First-principles data

According to optB88-vdW on rev-vdW-DF2 geometries, an ordered monolayer of the alkyne C20H38 (R-C≡CH → RCC* + ½ H2, R = octadecyl) on bare Ru(0001) (3.97 molecules per nm², 1 per cell) (remark: not checked against measurements) has a reaction energy per molecule (from the uncoated surface and the gas, negative if favourable) of -4.49 eV. According to transition-state theory on r2SCAN+rVV10, the reaction O-H* + Hf(NMe2)4 → O-Hf(NMe2)3* + HNMe2 (Hf(NMe2)4 = tetrakis(dimethylamido)hafnium) at a full inhibitor layer of acetic acid (bound by AcOH + OH* → C2H3O2* + H2O; 3.4 per nm²), less one molecule per cell, on amorphous WO3 with an OH density of 4.1 nm⁻², as a model of native W oxide (1.46 nm² cell, gas at 10 Pa) (remark: not checked against measurements; from a constrained structure, not a true saddle; may be too low, as electrons probably enter the slab's coarsely sampled conduction band; one patch of a glass that a learned potential made; the constraint may raise the top; with estimated vibrations) has a Arrhenius activation energy of the reaction from the adsorbed state (250 °C) of 0.64 eV, a log10 of the prefactor of the reaction from the adsorbed state in s⁻¹ (250 °C) of 13.2, a log10 of the rate constant of the reaction from the adsorbed state in s⁻¹ (250 °C) of 7.0, a log10 of the reverse rate constant in s⁻¹ (250 °C) of 3.8 and a log10 of the reaction probability per collision (250 °C) of -0.9. According to HSE06 on r2SCAN geometries, an O atom (neighbours In at 2.09 Å (which has 5 O), In at 2.15 Å (6 O), In at 2.36 Å (5 O), In at 2.41 Å (5 O); 3.05 Å from the defect) at an O vacancy (charge +1; the missing O was bonded to 2 In and 2 Zn; nearest metals In at 2.0 Å, Zn at 2.0 Å, In at 2.5 Å, Zn at 2.7 Å and Zn at 3.1 Å) in amorphous phase of In-Ga-Zn-O with 5:1:6 cation stoichiometry (remark: not checked against measurements; a learned potential made the glass; it may ionize in a larger cell; this form is never the stable one in HSE06) has an isotropic ¹⁷O hyperfine coupling of -105 MHz, a principal ¹⁷O hyperfine value (smallest in size) of -97.0 MHz, a principal ¹⁷O hyperfine value (middle in size) of -98.0 MHz and a principal ¹⁷O hyperfine value (largest in size) of -119 MHz. According to rev-vdW-DF2, MoOF3* → MoOF2* + F* on Mo(321) (remark: this method missed its lab check) has an activation barrier from the adsorbed reactant of 0.07 eV. At the r2SCAN+rVV10 level, antimony-doped wurtzite GaN (33.3% of cation sites) (stress-free, one quasi-random Ga32Sb16N48 cell) (remark: not checked against measurements) shows a static permittivity perpendicular to c (at fixed strain) of 18.16 and a static permittivity along c (at fixed strain) of 28.28. At the DFT (PBEsol) level, the Σ37 (610)[001] symmetric tilt grain boundary in fcc Cu (remark: the same calculation in r2SCAN missed its lab check) shows a grain boundary energy of 0.930 J/m². At the HSE06 ΔSCF on r2SCAN geometries level, a Ga atom (with a share of the trapped electrons; neighbours O at 1.88, 1.89 and 1.92 Å; nearest metal Ga at 2.41 Å; 4.38 Å from the defect) at interstitial H (charge -1; as a hydroxyl; nearest metals Ga at 2.5 Å, Ga at 2.5 Å, Zn at 2.9 Å, Ga at 3.0 Å and Ga at 3.2 Å) in a-Ga-Zn-O (cation ratio Ga:Zn = 2:1) (remark: not checked against measurements; a learned potential made the glass; metals trap two of the electrons, and in HSE06 such forms are almost never as stable as charge +1; includes a lasting rearrangement of the glass; without the cell's charged background, about 0.2 eV higher per unit of positive charge) shows a core-level Ga 2p binding-energy shift (relative to its element's mean in the defect-free film) of -0.86 eV. At the r2SCAN meta-GGA level, a Zn atom (bonded to 4 O; 3.20 Å from the defect) at an O vacancy (charge 0; the missing O was bonded to 1 In and 2 Ga; nearest metals Ga at 1.5 Å, In at 1.7 Å, Ga at 2.9 Å, In at 3.0 Å and Zn at 3.2 Å) in amorphous phase of In-Ga-Zn-O with 4:2:3 cation stoichiometry (remark: not checked against measurements; a learned potential made the glass; with the core hole its sign may differ) shows an initial-state Zn 1s binding-energy shift (relative to its element's mean in the defect-free film) of -0.30 eV and an initial-state Zn 1s binding-energy shift (relative to the same atom without the defect) of 0.07 eV. According to RPBE//r2SCAN+rVV10, the etch step Cl2(g) → Cl (on a further Si) + Cl (on a further Si), with the surface's Si-Si and Si-Si parted (the first reaction of Cl2 near the Ge-Si back bond of (*Si)GeCl3) on Si(111) capped by a monolayer of H, one on each topmost Si (1.15 nm² cell) (remark: r2SCAN+rVV10 missed its lab check on barriers; another bond may react more easily) has an activation barrier (from the adsorbed state) of 0.70 eV, a transition-state energy (relative to the separated reactants) of 0.97 eV, a reverse barrier of 1.08 eV and an overall barrier (largest rise from any state to a later one) of 0.97 eV. According to ωB97M-V//PBE0-D3(BJ), the gas-phase reaction Ta(NEtMe)5 + NH3 → Ta(NH2)(NEtMe)4 + HNEtMe (remark: not checked against measurements; the barrier from the reactants' complex may be much higher) has an activation enthalpy at 298 K (one step, from separated reactants) of 24.2 kJ/mol, a Gibbs energy of activation at 298 K and 1 bar (one step, from separated reactants) of 75 kJ/mol, a Gibbs energy of activation at 500 K and 1 bar (one step, from separated reactants) of 108 kJ/mol and a Gibbs energy of activation at 700 K and 1 bar (one step, from separated reactants) of 141 kJ/mol. According to r2SCAN meta-GGA, a contact between two (001) faces of CoSi in the B20 structure with 7.8 chlorine atoms per square nanometer in between (listed from the bottom up, close-packed rows parallel) (remark: an idealized interface) has a net Bader charge per area of the Cl of -4.9 e/nm². According to BEEF-vdW on rescaled rev-vdW-DF2 geometries, a substitutional F impurity at a lattice site 4.4 Å beneath the (111) surface of Ir (remark: the same calculation in rev-vdW-DF2 missed its lab check on pure metals) has a substitution energy (F taken from gaseous HF minus ½ H2, Ir returned to solid Ir) of 4.51 eV. At the PBE0-D3(BJ) on r2SCAN+rVV10 geometries level, one HCl molecule in OSG network (SiCOH) of composition Si30C10O55H30 with a third as many CH3 groups as silicon atoms (remark: not checked against measurements; the glass is a bond-switching model) shows a solution energy at the lowest site (from the free gas, negative if bound, median over 5 cells) of -0.44 eV. According to rev-vdW-DF2, CH2CHC(O)CHCCHC adsorbed on Rh(111) has a shortest bond from adsorbate C to surface Rh of 1.94 Å, a shortest bond from adsorbate O to surface Rh of 2.04 Å, a longest C-C bond length within the adsorbate of 1.47 Å and a C-O bond length within the adsorbate of 1.31 Å. At the HSE06 hybrid DFT level, O_i in periclase (magnesia) (charge +1, spin 1/2, about C2h symmetry, nucleus: O with 6 Mg at 2.10 to 2.13 Å, 2.58 Å from the atom with the most spin, mean of 4 alike) shows a principal ¹⁷O hyperfine value (smallest in size) of 0.93 MHz, a principal ¹⁷O hyperfine value (middle in size) of 0.97 MHz, a principal ¹⁷O hyperfine value (largest in size) of -16.9 MHz and a core-polarization part of the isotropic ¹⁷O hyperfine coupling of 4.81 MHz. At the transition-state theory on optB88-vdW//r2SCAN+rVV10 level, RuO4 adsorbed on a full inhibitor layer of HCOOH (bound by HCOOH + OH* → CHO2* + H2O; 4.1 per nm²) on amorphous SiO2 with 4.1 OH/nm² (1.45 nm² cell) (remark: not checked against measurements; one patch of a glass that a learned potential made; the slab has a lower form; with estimated vibrations) shows a Arrhenius activation energy of molecular desorption (250 °C) of 0.63 eV, a log10 of the rate constant of molecular desorption in s⁻¹ (150 °C) of 7.8, a log10 of the rate constant of molecular desorption in s⁻¹ (250 °C) of 9.3 and a log10 of the rate constant of molecular desorption in s⁻¹ (350 °C) of 10.3. At the r2SCAN meta-GGA level, the 11 O atoms (those within 4 Å of the defect) at an O vacancy (charge 0; the missing O was bonded to 2 In, 1 Ga and 1 Zn; nearest metals Ga at 1.6 Å, In at 1.9 Å, Zn at 2.0 Å, In at 2.3 Å and In at 3.6 Å) in amorphous InGaZnO4 cooled from the melt at 270 K/ps (remark: not checked against measurements; a learned potential made the glass) shows a mean initial-state O 1s binding-energy shift (relative to the same atoms without the defect) of 0.09 eV. According to r2SCAN+rVV10, HfO2 in the tetragonal P42/nmc structure with La replacing 3.12% of the cations and F replacing 1.56% of the anions (stress-free, one quasi-random Hf31LaO63F cell) has an effective coordination number of F of 2.7 and a mean bond length of F of 2.203 Å. According to ωB97M-V//ωB97X-D3(BJ), the gas-phase dissociative electron attachment e⁻ + Sn(vinyl)4 → Sn(vinyl)3⁻ + C2H3 (remark: not checked against measurements) has a thermochemical threshold energy at 0 K of 1.29 eV. According to scalar-relativistic r2SCAN, a two-atom system of uncharged Mg and Fe in free space (lowest electronic state found, spin-unrestricted) has an expectation value of S² (0.15 Å apart) of 0.00, an expectation value of S² (0.2 Å apart) of 0.00, an expectation value of S² (0.25 Å apart) of 0.00, an expectation value of S² (0.3 Å apart) of 0.00, an expectation value of S² (0.35 Å apart) of 0.00 and an expectation value of S² (0.4 Å apart) of 0.00. At the r2SCAN-D4//ωB97X-D3(BJ) level, gaseous FeF (name: iron monofluoride) (remark: not checked against measurements) shows an anion vertical detachment energy of 1.45 eV. At the HSE06 (relaxed in HSE06) level, hydrogen interstitial (H_i) in a-In-Ga-Zn-O with In:Ga:Zn = 2:1:1 (mean over samples, Fermi level at the conduction band minimum, against ½H2) (remark: a learned potential made the glass; the activation energy is too high, to judge by measurements) shows a lowest formation energy plus long-range migration barrier (charge +1) of 0.15 eV. According to r2SCAN+rVV10, a Hf atom (in C6H18HfN3; bonded to 3 N, and to 2 O of the surface) of the adsorbed product of the step O-H* + Hf(NMe2)4 → O-Hf(NMe2)3* + HNMe2 on hydroxylated bixbyite In2O3(111) surface with 3.4 bridging OH groups per nm² (coverage 0.56 per nm²) (remark: the product may have lower forms) has a shortest bond length Hf-N of 2.02 Å, a longest bond length Hf-N of 2.19 Å, a shortest bond length Hf-O (to the surface) of 2.04 Å, a longest bond length Hf-O (to the surface) of 2.21 Å and a height above the adsorbate-free surface's top heavy atom of 1.7 Å. At the ωB97M-V//ωB97X-D3(BJ) level, gas-phase fragmentation of the GeF2Cl⁻ anion to F⁻ and neutral GeFCl (remark: not checked against measurements) shows a dissociation energy at 0 K of 3.48 eV.